{"formula": "initially bare TiN(100), after 2.8 exchanges per nm² of N for 3 Cl", "case": "one impact of a neutral 25 eV Ar atom, incident along the normal, aimed at a point 0.1 Å from the highest Ti atom, on a line that passes 0.10 Å from Ti at the top and 0.09 Å from N 1.9 Å below the top, slab at 0 K, at the moment of the greatest force on the projectile", "xc": "r2SCAN molecular dynamics", "remark": "one trajectory, not a mean", "force on the projectile [eV/Å]": 54.5, "distance from the projectile to the nearest Ti atom [Å]": 1.52, "depth of the projectile (below the host's highest atom, negative above it) [Å]": -1.41, "kinetic energy of the projectile [eV]": 4.90}
{"formula": "W(100) without adsorbates", "case": "one impact of a neutral 25 eV He atom, incident along the normal, on a line that passes 1.45 Å from W at the top and 1.35 Å from W 1.5 Å below the top, slab at 0 K, at the moment of the greatest force on the projectile", "xc": "r2SCAN molecular dynamics", "remark": "one trajectory, not a mean", "force on the projectile [eV/Å]": 68.8, "distance from the projectile to the nearest W atom [Å]": 1.07, "depth of the projectile (below the host's highest atom, negative above it) [Å]": 4.12}
{"formula": "chlorinated m-HfO₂(1̄11) with 2.3 terminal Cl and 6.9 bridging Cl per nm²", "case": "one impact of a neutral 50 eV Ar atom, incident along the normal, aimed at a point 0.1 Å from the middle of the widest gap between the top atoms, on a line that passes 0.14 Å from O 0.6 Å below the top and 1.89 Å from Hf 0.1 Å below the top, slab at 0 K, at the moment of the greatest force on the projectile", "xc": "r2SCAN molecular dynamics", "remark": "one trajectory, not a mean", "force on the projectile [eV/Å]": 31.2, "distance from the projectile to the nearest O atom [Å]": 1.44, "kinetic energy of the projectile [eV]": 23.16}
{"formula": "bare Mo(110)", "case": "one impact of a neutral 25 eV Kr atom, incident along the normal, on a line that passes 0.87 Å from Mo at the top and 0.84 Å from Mo 2.1 Å below the top, slab at 0 K, at the moment of the greatest force on the projectile", "xc": "r2SCAN molecular dynamics", "remark": "one trajectory, not a mean", "force on the projectile [eV/Å]": 39.9, "distance from the projectile to the nearest Mo atom [Å]": 1.76, "depth of the projectile (below the host's highest atom, negative above it) [Å]": -1.30, "kinetic energy of the projectile [eV]": 7.90}
{"formula": "reconstructed F-terminated a-SiO₂ surface", "case": "one impact of a neutral 5 eV F atom, incident along the normal, on a line that passes 0.56 Å from F 1.4 Å below the top and 0.92 Å from Si 2.3 Å below the top, slab at 0 K, at the moment of the greatest force on the projectile", "xc": "r2SCAN molecular dynamics", "remark": "one trajectory, not a mean; a learned potential made the glass", "force on the projectile [eV/Å]": 11.9, "distance from the projectile to the nearest F atom [Å]": 1.49, "depth of the projectile (below the host's highest atom, negative above it) [Å]": 0.11, "kinetic energy of the projectile [eV]": 1.99}
{"formula": "single free-standing layer of hexagonal BN", "case": "one impact of a neutral 25 eV H atom, incident along the normal, on a line that passes 0.71 Å from B at the top and 0.73 Å from N at the top, slab at 0 K, at the moment of the greatest force on the projectile", "xc": "r2SCAN molecular dynamics", "remark": "one trajectory, not a mean", "force on the projectile [eV/Å]": 25.0, "distance from the projectile to the nearest B atom [Å]": 0.79, "depth of the projectile (below the host's highest atom, negative above it) [Å]": -0.34, "kinetic energy of the projectile [eV]": 14.31}
{"formula": "rearranged form of amorphous Si3N4 with NH2 and NH", "case": "one impact of a neutral 25 eV Ne atom, incident along the normal, aimed at a point 0.1 Å from the highest Si atom, on a line that passes 0.60 Å from H 0.7 Å above the top and 0.66 Å from N at the top, slab at 0 K, at the moment of the greatest force on the projectile", "xc": "r2SCAN molecular dynamics", "remark": "one trajectory, not a mean; a learned potential made the glass", "force on the projectile [eV/Å]": 24.7, "distance from the projectile to the nearest N atom [Å]": 1.46, "depth of the projectile (below the host's highest atom, negative above it) [Å]": -1.02, "kinetic energy of the projectile [eV]": 10.59}
{"formula": "unsupported monolayer graphene", "case": "one impact of a neutral 25 eV F atom, incident along the normal, aimed at a point 0.1 Å from the highest C atom, on a line that passes 0.10 Å from C at the top and 1.36 Å from C at the top, slab at 0 K, at the moment of the greatest force on the projectile", "xc": "r2SCAN molecular dynamics", "remark": "one trajectory, not a mean", "force on the projectile [eV/Å]": 83.7, "distance from the projectile to the nearest C atom [Å]": 0.94, "depth of the projectile (below the host's highest atom, negative above it) [Å]": -0.90, "kinetic energy of the projectile [eV]": 5.71}
{"formula": "partially F-exchanged Cl–Si(100)-(2×1), one Cl per dimer atom before 6.8 exchanges of Cl for F per nm²", "case": "one impact of a neutral 25 eV Ar atom, incident along the normal, aimed at a point 0.1 Å from the highest Si atom, on a line that passes 0.59 Å from F 1.5 Å above the top and 0.10 Å from Si at the top, slab at 0 K, at the moment of the greatest force on the projectile", "xc": "r2SCAN molecular dynamics", "remark": "one trajectory, not a mean", "force on the projectile [eV/Å]": 26.5, "distance from the projectile to the nearest F atom [Å]": 1.58, "depth of the projectile (below the host's highest atom, negative above it) [Å]": -2.70, "kinetic energy of the projectile [eV]": 12.52}